Calculated properties

GGA-PBEsol predicts that a sheet of Li2HfCl6 (lithium hafnium chloride) has an ionization potential of 7.95 eV.